DFT results

formula, space group, method, calculated energy band gap [eV]
cubic lead(II) zirconate, "Pm-3m, no. 221", GW (G0W0@HSE06), 4.0